## Hf₂Ti₂CN₃ (space group R3̄m, No. 166)
SevenNet-l3i5 (machine-learned potential) results
remark: without LO-TO splitting
highest Γ-point phonon frequency: 592 1/cm

## cubic zirconium monocarbide
r²SCAN results
remark: without LO-TO splitting
highest Γ-point phonon frequency: 404 1/cm
experiment: zone-centre TO phonon = 13 THz (zone-centre optical mode, TO and LO not distinguished)